DFT results

With r2SCAN+rVV10, we obtain for a loss peak (mostly the O-H stretch of hydrogen-bonded OH bonded to Hf and Si) in the infrared difference spectrum (after less before, reacting groups only, field normal to the surface, 20 cm-1 line width) of the step O-HfBr3* + H2S → O-HfBr2(SH)* + HBr (earlier: HfBr4 binds at O-H and loses Br as HBr) on α-cristobalite SiO2(101) surface with 4.9 single silanol groups per nm² (1.6 nm² cell) (remark: not checked against measurements; the product may have lower forms) an infrared intensity lost (per cell, as that of one line of the same height) of 1.3 km/mol.